InGaAs<sub>2</sub> in P-4m2 by r2SCAN meta-GGA → calculated minimum direct energy gap 0.337 eV; vs lab value: Ga0.5In0.5As (alloy, F-43m): band gap = 0.72 eV (polycrystal, 300 K, direct, n = 5e16 to 2.5e18 cm-3, photoconductivity)
LaBiO<sub>2</sub>Te in I4mm, (100) slab, 4.0 Å film by HSE03 → calculated minimum direct energy gap 2.113 eV
K<sub>2</sub>SbBr<sub>5</sub> in C2 by HISS → calculated minimum direct energy gap 2.444 eV, directionally averaged hole effective mass (harmonic mean) 0.866 m_0
SnZnSe<sub>2</sub> in P6<sub>3</sub>mc, nanosheet, 2 layers by HISS → calculated minimum direct energy gap 1.554 eV
Cu<sub>2</sub>ZnSiS<sub>3</sub>Se in Cm, (010) slab, 11.1 Å film by r2SCAN+D3(BJ) → calculated minimum direct energy gap 1.817 eV
orthorhombic KCNS, (010) slab, 9.9 Å film by DFT (PBEsol) → calculated minimum direct energy gap 4.225 eV
Cs<sub>2</sub>TeO<sub>2</sub>F<sub>4</sub> in C2/m, (010) slab, 12.5 Å film by DFT (PBEsol) → calculated minimum direct energy gap 2.985 eV
SrAs2O6 in P63/mcm by r2SCAN+D3(BJ) → calculated minimum direct energy gap 4.703 eV
CsGaH<sub>4</sub> in Pnma, (100) slab, 4.9 Å film by HISS+SOC (remark: doubtful: the cells may differ in a second way, such as a distortion that only some of them made, so their differences needn't come from the stated change) → calculated minimum direct energy gap 6.440 eV
Hf4Se5Te3 in Pm, sheet, 2 layers by r2SCAN+D3(BJ) → calculated minimum direct energy gap 0.290 eV
RbSnInCl6 in P312, (11-20) surface, 3.5 Å film by HSE06 hybrid DFT → calculated minimum direct energy gap 3.970 eV
ScInSnF<sub>6</sub> in P3 by HSE06 hybrid DFT → calculated minimum direct energy gap 4.422 eV